Calculated properties

## MgZn3Ga2 (Immm), Sn_{Mg} defect, 1 in every 6 substituted
BEEF-vdW results
mean density of states in a window of roughly ±0.4 eV centred on E_F: 0.305 states/eV per atom

## Ti3Zn2O(001) surface (P4_132), 5.1 Å thick film
WC results
mean density of states in a window of roughly ±0.2 eV centred on E_F: 1.066 states/eV per atom

## Hf2Zr4GaSb2 (Amm2)
HSE06 results
calculated band gap: 0.00 eV

## Ca4Mg(001) surface (P-42_1c), 15.4 Å thick film
HISS results
work function: 2.81 eV

## Sr2NiCuP2 (P-6m2)
r2SCAN results
mean atomic volume: 20.2 A^3/atom

## CsK3Na4Se2Te2 (I4mm)
PBEsol results
B_0: 19 GPa

## α-iron, Sb_{Fe} defect, 1 in every 32 substituted
LDA results
mean density of states in a window of roughly ±0.4 eV centred on E_F: 0.981 states/eV per atom
spin polarisation in the vicinity of the Fermi level: 25.42 %
net magnetic moment of the simulation cell (spin only): 64.33 Bohr magnetons
maximum local spin moment: 2.119 Bohr magnetons

## In5GaAl4P6Sb4 (Cm)
SG4 results
enthalpy of formation: -0.10 eV per atom